compound	symmetry	system	functional	remark	result
cristobalite-type GeO2 (001)	No. 92	film 18.0 angstroms in thickness	HSE06@PBE	-	EA 5.29 eV
MoNbS3Se	-	chlorine atom occupying a sulfur lattice site (site 1 of 3) in a sheet, dopant: Cl, 5.56%	DFT-PBE	doubtful: the average over energy may be far from the value at the Fermi level itself, and can even change the other way	density of states within about 0.4 eV of the Fermi energy 0.411 states/eV per atom